Compound & Space group & System & Method & Remark & Result \\
\hline
Ba2ZrTiN4 & P4mm & O substituting for N (next to 1 Zr), 1 in 16 & HSE & doubtful & calculated widest DOS gap near the Fermi level EF 1.722 eV; net spin magnetization integrated over the cell 0.249 μB; largest local spin magnetic moment μ_spin 0.006 μB \\
ScZr9In2 & P4/mmm & point defect Cd_{In}, 1 in 8 & HSE & doubtful: it includes the strain energy of another functional's geometry & substitution energy 0.80 eV \\
W2MoVS8 & Imm2 & point defect As_{S} (site 3 of 4), 1 in 16 & r²SCAN & doubtful: it includes the strain energy of another functional's geometry & substitution energy 2.22 eV \\
Ru3CoNi2Al6 & I4/mmm & point defect Co_{Ru}^{×} (site 2 of 2), 24-atom cell, from the pure elements & r²SCAN & - & formation enthalpy 0.71 eV \\
Pb4CdS5 & I4/m & (100) surface, 9.2 Å film & DFT-LDA & - & valence band maximum below the vacuum level 4.79 eV \\
CoPTe & Pca21 & - & GW (G0W0@PBE) & - & calculated smallest valence-to-conduction band gap at the same k-point 1.056 eV \\
(10-10)-oriented Sr3AuIn3Ge2 surface & P-62m & 6.5 Å film & BLYP & - & density of states within about 0.2 eV of the Fermi energy 1.017 states/eV per atom \\
Ba2MnO4 & I4/mmm & point defect Rb_{Ba}, 1 in 10 & GGA-PBEsol & not the ground state & density of states within about 0.4 eV of the Fermi energy 0.325 states/eV per atom; electron spin polarization in an energy window around EF 90.52 %; net spin magnetization integrated over the cell 14 μB; largest local spin magnetic moment μ_spin 2.317 μB \\